r2SCAN+U predicts that BaYGaO4 [Cmcm] (no spin) has a D_calc of 6.40 g/cm3.

r2SCANh gives ordered K₀.₅Na₀.₅MoO₃ [#123] a D_calc of 4.99 g/cm3 and an energy relative to the most stable decomposition products of 27 meV per atom.

r2SCAN+rVV10 gives Ag₂ZnSnS₃ [#5] a D_calc of 5.69 g/cm3, an energy relative to the most stable decomposition products of 48 meV per atom and a cohesive energy of 3.41 eV/atom.

r2SCAN+rVV10 gives V3NiSb5 [Pm] a D_calc of 7.53 g/cm3, an energy relative to the most stable decomposition products of 44 meV per atom, a cohesive energy of 3.96 eV/atom and a Fermi-level density of states of 0.31 per eV per atom.

r2SCAN gives CrMnFeC [#33] a D_calc of 7.29 g/cm3, an energy relative to the most stable decomposition products of 117 meV per atom, a cohesive energy of 4.66 eV/atom and a Fermi-level density of states of 0.45 per eV per atom.

r2SCAN gives Zr₄Os₈Si₃B [#221] a D_calc of 13.87 g/cm3, an energy relative to the most stable decomposition products of 427 meV per atom, a cohesive energy of 6.97 eV/atom and a Fermi-level density of states of 0.38 per eV per atom.

r2SCAN predicts that InVMoF₆ [#46] has a D_calc of 3.94 g/cm3, an energy relative to the most stable decomposition products of 140 meV per atom, a cohesive energy of 4.54 eV/atom and a Fermi-level density of states of 0.15 per eV per atom.

r2SCAN gives Mg2Sc2Te5 [C2/m] a D_calc of 5.00 g/cm3, an energy relative to the most stable decomposition products of 20 meV per atom and a cohesive energy of 3.79 eV/atom.

r2SCAN predicts that Ba₃YWAs₅ [#2] has a D_calc of 5.60 g/cm3, an energy relative to the most stable decomposition products of 95 meV per atom and a cohesive energy of 4.36 eV/atom.

PBEsol gives CaSc₂Si₂ [#64] a D_calc of 2.95 g/cm3 and a Fermi-level density of states of 0.72 per eV per atom.

r2SCAN+U gives Cu₂Zn₃NiV₄O₁₆ [#12] a D_calc of 4.89 g/cm3 and an energy relative to the most stable decomposition products of 39 meV per atom.

r2SCAN gives MnGeTe3 [C2/m] a D_calc of 5.60 g/cm3, an energy relative to the most stable decomposition products of 5 meV per atom, a cohesive energy of 3.05 eV/atom and a Fermi-level density of states of 0.41 per eV per atom.

r2SCAN gives Hf2Si [I4/mcm] a D_calc of 11.51 g/cm3, an energy relative to the most stable decomposition products of -75 meV per atom, a cohesive energy of 6.59 eV/atom and a Fermi-level density of states of 0.38 per eV per atom. In the lab, it shows a density of 11.7 g/cm³ (C16, X-ray density).

r2SCAN gives Ca₂Cu₅N₃ [#47] a D_calc of 5.28 g/cm3, an energy relative to the most stable decomposition products of 159 meV per atom, a cohesive energy of 4.04 eV/atom and a Fermi-level density of states of 0.08 per eV per atom.

r2SCAN gives MnFe₅B₃ [#21] a D_calc of 7.28 g/cm3, an energy relative to the most stable decomposition products of 35 meV per atom, a cohesive energy of 5.25 eV/atom and a Fermi-level density of states of 0.50 per eV per atom.

r2SCAN+U gives CoPdZrO₆ [#2] a D_calc of 5.62 g/cm3 and an energy relative to the most stable decomposition products of 94 meV per atom.

r2SCAN gives MgSiO₃ [#12] a D_calc of 3.67 g/cm3, an energy relative to the most stable decomposition products of 252 meV per atom and a cohesive energy of 5.80 eV/atom. Measurements on MgSiO3 (enstatite, Pbca) find a density of 3190 kg/m³, or 3.19 g/cm³.

r2SCAN predicts that FeSn₄ [#123] has a D_calc of 7.29 g/cm3, an energy relative to the most stable decomposition products of 136 meV per atom, a cohesive energy of 3.41 eV/atom and a Fermi-level density of states of 0.35 per eV per atom.

r2SCAN predicts that MnCoRu₆ [#25] has a D_calc of 11.27 g/cm3, an energy relative to the most stable decomposition products of 85 meV per atom, a cohesive energy of 5.68 eV/atom and a Fermi-level density of states of 0.62 per eV per atom.

r2SCAN gives TiCo₅Bi [#143] a D_calc of 9.29 g/cm3, an energy relative to the most stable decomposition products of 68 meV per atom, a cohesive energy of 4.42 eV/atom and a Fermi-level density of states of 0.45 per eV per atom.

r2SCAN+rVV10 predicts that Li2IrTeSe5 [P21/c] has a D_calc of 6.41 g/cm3, an energy relative to the most stable decomposition products of 30 meV per atom, a cohesive energy of 3.59 eV/atom and a Fermi-level density of states of 0.36 per eV per atom.

r2SCAN predicts that ZnMo₂O₅ [#2] has a D_calc of 6.16 g/cm3, an energy relative to the most stable decomposition products of 88 meV per atom and a cohesive energy of 5.30 eV/atom.

r2SCAN+rVV10 gives LaYGa₂O₆ [#82] a D_calc of 5.96 g/cm3, an energy relative to the most stable decomposition products of 21 meV per atom and a cohesive energy of 6.22 eV/atom.

r2SCAN+rVV10 gives Ba₂Hg₆Sc₃CrOs₄O₂₄ [#148] a D_calc of 9.57 g/cm3, an energy relative to the most stable decomposition products of 70 meV per atom and a cohesive energy of 4.97 eV/atom.

r2SCAN predicts that RhRu₂O₆ [#60] has a D_calc of 7.15 g/cm3, an energy relative to the most stable decomposition products of 52 meV per atom, a cohesive energy of 4.98 eV/atom and a Fermi-level density of states of 0.39 per eV per atom.

r2SCAN predicts that (H3O)LiSO4 [Pna21] has a D_calc of 2.05 g/cm3, an energy relative to the most stable decomposition products of 10 meV per atom and a cohesive energy of 4.03 eV/atom.

r2SCAN gives Sc₄Ni₁₈Si₁₃ [#12] (NM calculation) a D_calc of 6.13 g/cm3, a cohesive energy of 5.26 eV/atom and a Fermi-level density of states of 0.422 per eV per atom.

r2SCAN gives RuOs₂O₆ [#136] a D_calc of 10.08 g/cm3, an energy relative to the most stable decomposition products of -4 meV per atom, a cohesive energy of 5.52 eV/atom and a Fermi-level density of states of 0.39 per eV per atom.

r2SCAN predicts that BCN [#10] has a D_calc of 3.49 g/cm3 and an energy relative to the most stable decomposition products of 239 meV per atom. Measurements on BCN (hexagonal) find a density of 2.221 g/cm³ (powder, X-ray density, sample 3 of 3, X-ray diffraction).

r2SCAN gives Y₂TiO₅ [#12] a D_calc of 4.87 g/cm3 and a cohesive energy of 7.12 eV/atom.

r2SCAN+rVV10 gives YCuNiS4 [Pnma] a D_calc of 4.22 g/cm3, an energy relative to the most stable decomposition products of 180 meV per atom, a cohesive energy of 4.62 eV/atom and a Fermi-level density of states of 0.09 per eV per atom.

r2SCAN+rVV10 predicts that MgC [#166] has a D_calc of 1.93 g/cm3, an energy relative to the most stable decomposition products of 49 meV per atom, a cohesive energy of 4.71 eV/atom and a Fermi-level density of states of 0.22 per eV per atom.